tetragonal In3AuBa (I4mm) by r2SCAN+rVV10 -> largest principal plasma frequency 5.49 eV, ħω_p,max − ħω_p,min 0.85 eV
orthorhombic Pt2PdFe3 (Cmmm) by r2SCAN+rVV10 -> largest principal plasma frequency 6.50 eV, majority-spin plasma frequency squared minus minority-spin plasma frequency squared 16.0 eV²
monoclinic ThC2 (C2/c) by r2SCAN+rVV10 -> largest principal plasma frequency 5.87 eV, ħω_p,max − ħω_p,min 3.50 eV
Ho2Sb3Te (P4mm) by r2SCAN+rVV10 -> largest principal plasma frequency 4.89 eV, ħω_p,max − ħω_p,min 2.63 eV